First-principles data

| crystal | case | method | remark | result |
|---|---|---|---|---|
| reaction cyclo[C(CH3)(CHC(CH3)(O))OSi]* → SiC(CH3)(CHC(CH3)(O))(O)* on Rh(100) | - | r2SCAN+rVV10//rev-vdW-DF2 | the same calculation in rev-vdW-DF2 missed its lab check; further bonds break past the saddle | forward barrier E_a,fwd, referenced to the adsorbed reactant 2.23 eV |
| reaction Ir(C2H4)2(Cp)* → Ir(C2H4)2* + (Cp)* on Ir(111) precovered with 3.7 NH per nm² | supercell area of 1.61 nm² | rev-vdW-DF2 | this method missed its lab check on clean surfaces' barriers; the layer has a lower arrangement that the search missed; the search may have missed a lower arrangement of the layer; a lower path, on which other bonds change too, may exist; the saddle is mainly another motion than the bond's breaking | forward barrier E_a,fwd, referenced to the adsorbed reactant 1.68 eV; apparent activation energy relative to the gas-phase reactant 0.74 eV |
| loss of one H atom from adsorbed HCHO to the Mo(110) surface, leaving HCO* and H*, at a C6H6 precoverage of 1.7 per nm² | supercell area of 1.75 nm² | rev-vdW-DF2 | this method missed its lab check on clean surfaces' barriers | forward barrier E_a,fwd, referenced to the adsorbed reactant 0.39 eV; E_a of the reverse step, with the products adsorbed apart as the reference 0.88 eV |
| CH3CH2I* → CH2CH2I* + H* on Ru(0001) precovered with 2.9 tmm nm⁻² | 1.02 nm² cell, tmm: trimethylenemethane | rev-vdW-DF2 | this method missed its lab check on clean surfaces' barriers; further bonds break past the saddle | forward barrier E_a,fwd, referenced to the adsorbed reactant 0.87 eV; apparent activation energy relative to the gas-phase reactant 0.51 eV |